Computed values

[HSE06+D3] InSe (C2/m), -2% uniaxial strain along [100] (remark: doubtful: the k-points may have missed a band edge, or a crossing of bands): calculated direct band gap = 2.169 eV [observed: unstrained InSe (layered): smallest direct gap 1.42 eV (optical)]
[LDA] rhombohedral perovskite LaCrO3: calculated direct band gap = 1.317 eV [observed: LaCrO3 (orthorhombic, Pnma): optical gap 3.4 eV (optical measurement)]
[vdW-DF-cx] Ga2AlB2As5 (Cm), +1% biaxial strain in the (010) plane: calculated direct band gap = 0.409 eV
[LDA] SeO2 (P42/mbc), -3.6% uniaxial strain along [100], other dimensions held: calculated direct band gap = 3.543 eV
[HSE] cubic CaSiO3 perovskite (Pm-3m, #221), -3% uniaxial strain along [001]: calculated direct band gap = 7.087 eV, directional harmonic mean hole mass ⟨1/mh*⟩⁻¹ = 0.864 mₑ, ΔE vs. the undeformed cell = 8.307 meV per atom, uniaxial stress σ (positive in tension) = -9.889 GPa
[HSE] Ge2SnTiO6 (Fm-3m, #225): calculated direct band gap = 3.130 eV
[WC] LaClAt2 (R3m, #160), +3% biaxial strain in the (0001) plane: calculated direct band gap = 1.787 eV
[r²SCAN+D3(BJ)] C16H8N2 (P-1), at 0.5 GPa: calculated direct band gap = 1.540 eV
[r²SCAN] In2YAl2N5 (I-4m2): calculated direct band gap = 1.389 eV
[HISS] C3H5N9 (P-1, #2), -2% biaxial strain in the (001) plane: calculated direct band gap = 5.353 eV, directional harmonic mean hole mass ⟨1/mh*⟩⁻¹ = 4.900 mₑ
[HSE] BaSrZr2O6 (R3m, #160), at 5 GPa: calculated direct band gap = 4.926 eV
[SOGGA] GaSbO4 (P1, #1): calculated direct band gap = 0.544 eV
[r²SCAN] In3Ga4P4As3 (R3m, #160), -3% biaxial strain in the (0001) plane: calculated direct band gap = 0.537 eV
[optB88-vdW] InGaMgO4 (R3m, #160), +1.6% biaxial strain in the (0001) plane, other dimensions held: calculated direct band gap = 1.770 eV
[GW (G0W0@r²SCAN)] ZnHgSSe (P3m1, #156), -1.5% biaxial strain in the (10-10) plane: calculated direct band gap = 1.184 eV
[HSE06+D3] C10H14O4Pt (P-1, #2): calculated direct band gap = 3.744 eV
[HSE] La2NiHgO6 (R-3, #148): calculated direct band gap = 2.171 eV
[ωB97X] C12H4I4Se2S4 (P-1, #2), at 6 GPa: calculated direct band gap = 3.695 eV
[HSE06+D3(BJ)] C21H12OSe2 (P2/c) (remark: doubtful: the cells may differ in a second way, such as a distortion that only some of them made, so their differences needn't come from the stated change): calculated direct band gap = 1.786 eV
[r²SCAN0] Sn5S4Se6 (C2/m): calculated direct band gap = 2.445 eV
[HSE] Na2YAsO4 (P2/m, #10): calculated direct band gap = 2.951 eV, directional harmonic mean hole mass ⟨1/mh*⟩⁻¹ = 0.967 mₑ
[HSE] TiSi2O6 (C2, #5), +1.2% uniaxial strain along [010]: calculated direct band gap = 6.096 eV
[GGA-PBEsol] C12Cl8N4O2 (C2/m, #12): calculated direct band gap = 1.092 eV
[GGA-PBEsol] wurtzite-derived Mg2PN3, +1.2% biaxial strain in the (100) plane: calculated direct band gap = 4.303 eV
[HSE] GeSi5 (P2/c, #13): calculated direct band gap = 1.076 eV, directional harmonic mean hole mass ⟨1/mh*⟩⁻¹ = 0.206 mₑ
[HSE06+D3(BJ)] In2GaSe2S (P3m1, #156), +2.4% shear strain between [1-100] and [0001]: calculated direct band gap = 1.366 eV
[HSE] CdPb4S5 (I4/mmm, #139), -1% uniaxial strain along [100]: calculated direct band gap = 1.307 eV, ΔE vs. the undeformed cell = 0.576 meV per atom, uniaxial stress σ (positive in tension) = -0.649 GPa
[HSEsol] Na2ZrSeO6 (R-3, #148): calculated direct band gap = 3.493 eV
[HSE] CdAuF5 (P-1): calculated direct band gap = 4.552 eV, GH = 11.59 GPa, Young's modulus E in the Hill approximation = 29.15 GPa, Poisson's ratio νH in the Hill approximation = 0.257, polycrystalline longitudinal elastic wave velocity vl = 2.546 km s⁻¹, polycrystalline transverse sound velocity = 1.456 km s⁻¹
[HSE] TlRbLi2TeSe (Pm, #6), +3% biaxial strain in the (001) plane: calculated direct band gap = 2.226 eV
[LDA] SbAs3Se2Te4 (Pm, #6) (remark: doubtful: the gap is so narrow that the bands may be crossed or inverted): calculated direct band gap = 0.320 eV
[GW (G0W0@PBEsol)] ZrGeO4 (Cm, #8), on the lattice of TiGeO4: calculated direct band gap = 5.986 eV